DFT-r2SCAN run on SrNiN3 (C2/m, #12) finished: hole effective mass along the a axis = 1.9 m0, hole effective mass along the b axis = 12 m0
DFT-r2SCAN run on beta-silver gallium oxide finished: hole effective mass along the b axis = 4.4 m0, hole effective mass along c = 6.8 m0, hole effective mass along the a axis = 10 m0
DFT-r2SCAN run on Ba3O(CO4) (I4/mcm) finished: effective hole mass parallel to the ab plane = 2.0 m0, hole effective mass along c = 0.92 m0
r2SCAN+U run on UNb3O10 (Fddd, #70) finished: hole effective mass along the a axis = 36 m0
r2SCAN+U run on SrLaMnSbO6 (Pc, #7) finished: hole effective mass along the b axis = 4.0 m0, effective mass of holes at 9° to the a-axis = 4.1 m0, effective mass of holes at 9° to the ab-plane normal = 6.2 m0
r2SCAN+rVV10 run on CaSnCl4 (C2/m) finished: effective mass of holes at 12° to the ab-plane normal = 0.77 m0, hole effective mass along the b axis = 1.3 m0, effective mass of holes at 12° to the a-axis = 3.4 m0
DFT-r2SCAN run on AgMg2WO6 (P1) finished: hole mass 23° off the bc-plane normal = 1.4 m0, hole effective mass mh* at 7° from [001] = 2.4 m0, hole mass along an axis tilted 15° from [11−1] = 3.0 m0
r2SCAN+rVV10 run on C20H16F8I4O4 (P-1) finished: hole mass along an axis tilted 13° from [011] = 1.6 m0, hole mass along an axis tilted 24° from [110] = 4.9 m0, hole mass along an axis tilted 18° from [1−11] = 9.5 m0
DFT-r2SCAN run on Na4Sc3AlS8 (R-3m) finished: effective hole mass parallel to the ab plane = 0.54 m0, hole effective mass along c = 7.0 m0
DFT-r2SCAN run on RbTlTiO3 (Cmcm, #63) finished: hole effective mass along the a axis = 1.1 m0, hole effective mass along c = 3.2 m0, hole effective mass along the b axis = 9.1 m0
r2SCAN+rVV10 run on Ba2HoInSe5 (Cmc21, #36) finished: hole effective mass along the b axis = 0.50 m0, hole effective mass along c = 2.3 m0, hole effective mass along the a axis = 2.4 m0
r2SCAN+rVV10 run on Na2LaTmTe4 (P2/m, #10) finished: effective mass of holes at 3° to the a-axis = 0.52 m0, hole effective mass along the b axis = 0.64 m0, effective mass of holes at 3° to the ab-plane normal = 1.8 m0
r2SCAN+rVV10 run on InBrCl2 (P-1, #2) finished: effective mass of holes at 9° to the ab-plane normal = 2.1 m0, hole mass along an axis tilted 10° from [1−10] = 3.4 m0, effective hole mass mh parallel to [110] = 7.1 m0
DFT-r2SCAN run on potassium heptafluorotantalate (Pnma, #62) finished: hole effective mass along the b axis = 13 m0
DFT-r2SCAN run on MgTiMoO6 (P42nm, #102) finished: effective hole mass parallel to the ab plane = 1.9 m0, hole effective mass along c = 2.9 m0
r2SCAN+rVV10 run on CsLi2SbI6 (R-3) finished: effective hole mass parallel to the ab plane = 1.5 m0, hole effective mass along c = 26 m0